Simulation summary

formula & system & theory & remark & mean polar angle of the tail axes w.r.t. the surface normal [degrees] \\
\hline
hydroxylated α-Al₂O₃(0001) slab with 15.3 bridging OH per nm² of surface & ordered monolayer of the aminosilane C15H35NSi (O-H* + R-SiMe2(NMe2) → O-SiMe2R* + HNMe2, R = undecyl), areal density 2.04 nm⁻², 2-molecule supercell & rev-vdW-DF2 & this kind of calculation missed its lab check; such tilts were far too large & 57 \\
clean monoclinic HfO₂(1̄11) & ordered monolayer of the sulfonic acid C8H18O3S (R-SO3H → RSO3* + H*, R = octyl, H* on a surface anion), areal density 4.58 nm⁻², 2-molecule supercell & rev-vdW-DF2 & this kind of calculation missed its lab check; such tilts were far too large & 36.5 \\